Q: What does MN15-L give for Ni6TaV [Cmmm] (+1% uniaxial strain along [100])?
A: The average DOS within approximately ±0.2 eV of the Fermi level is 0.490 states/eV per atom.

Task: estimate the MVS result for MgNSY [R-3m].
Answer: calculated band-gap energy 2.45 eV

Q: What does r2SCAN give for Ca5O6V [C2/m] (+2% uniaxial strain along [010]) (remark: not the ground state)?
A: The cell volume per atom is 13.1 Å3/atom.

Task: estimate the PBEsol on HSE06 bands + SOC result for Al2CS [P-4m2] (+2.25% shear strain between [001] and [110]).
Answer: electron mobility (directional average, 300 K) 807.3 cm² V⁻¹ s⁻¹ and directionally averaged hole mobility at 300 K 166.3 cm² V⁻¹ s⁻¹

Task: estimate the PBEsol result for YMnAl2 [Cmcm] (remark: without LO-TO splitting).
Answer: highest Γ-point phonon frequency 358 1/cm

Task: estimate the PBEsol result for Ru4C2SSe [P-6m2].
Answer: cell volume per atom 12.6 Å3/atom

Task: estimate the OFR2 result for ScIn2AlN4 [Cmmm].
Answer: calculated band-gap energy 1.09 eV

Task: estimate the r2SCAN result for MgRh3V2 [P4/mmm].
Answer: average DOS within approximately ±0.2 eV of the Fermi level 1.074 states/eV per atom, Drude ħω_p (rms average over x, y and z) 4.901 eV, ħω_p,ab 5.262 eV, Drude plasma energy ħω_p along the c axis 4.083 eV, ρ0λ averaged over transport directions 8.082 10⁻¹⁶ Ω m² and in-plane ρλ product 6.927 10⁻¹⁶ Ω m²

Task: estimate the r2SCAN result for Ruddlesden-Popper Ba2O4Zr (at 12 GPa).
Answer: εs 24.6

Task: estimate the LDA result for GeSe3Zn [R-3] (remark: doubtful: it relaxed to a cell whose proportions differ from the given one's by over 8%).
Answer: elastic tensor component C33 35.27 GPa, elastic tensor component C44 4.50 GPa and polycrystalline Poisson's ratio ν (Hill average) 0.340

Q: What does r²SCAN+D3(BJ) give for AlSSi [R-3m] (at 2 GPa) (remark: without LO-TO splitting)?
A: The highest Γ-point phonon frequency is 541 1/cm.

Q: What does PBEsol give for AlBGa2Sb4 [P3m1] (-1% biaxial strain in the (0001) plane)?
A: The average DOS within approximately ±0.2 eV of the Fermi level is 0.065 states/eV per atom, the energy relative to the unstrained structure is 2.139 meV/atom and the half-trace of the in-plane stress tensor (compression negative) is -1.333 GPa.